Ti6AlInC2 (P4/mmm) (superlattice with 1/1 periodicity) was studied in PET-OMAD-S (machine-learned potential), where its enthalpy of formation equals -0.64 eV/atom.
aluminum arsenide was studied in GGA-PBE, where its enthalpy of formation equals -0.49 eV/atom. When it is measured, the formation enthalpy is -27.8 kcal/mol, or -0.603 eV/atom (298 K).
CuPt-type GaSb0.5As0.5 was studied in PET-OMat-S (machine-learned potential), where its enthalpy of formation equals -0.21 eV/atom.
FeNiB2 (Pmc2_1) was studied in GGA-PBEsol, where its enthalpy of formation equals -0.40 eV/atom.
Within r²SCAN, InGaSeS (P2_1) (superlattice with 2/2 periodicity) (remark: doubtful: it includes the strain energy of another functional's geometry) is found to have an enthalpy of formation of -0.62 eV/atom.
Within r²SCAN, MgLa2O4 (I4/mmm) is found to have an enthalpy of formation of -3.51 eV/atom.
Within PET-OMat-S (machine-learned potential), TiCuNiAl (P4mm) is found to have an enthalpy of formation of -0.36 eV/atom.
Hf2Ti2CN (P2) (2 + 2 superlattice) was studied in GGA-PBEsol, where its enthalpy of formation equals -0.99 eV/atom.
Within DFT-LDA, NiPdGeSi (Pm) (superlattice with 2/2 periodicity) (remark: doubtful: it includes the strain energy of another functional's geometry) is found to have an enthalpy of formation of -0.47 eV/atom.
Within GGA-PBE, VCoCuAl (P4mm) is found to have an enthalpy of formation of -0.21 eV/atom.
Within PET-OMat-S (machine-learned potential), CoRh (P4/mmm) (superlattice with 1/1 periodicity) is found to have an enthalpy of formation of 0.07 eV/atom.
Within GGA-PBEsol, YTlOSe (Pmm2) (remark: doubtful: it includes the strain energy of another functional's geometry) is found to have an enthalpy of formation of -1.59 eV/atom.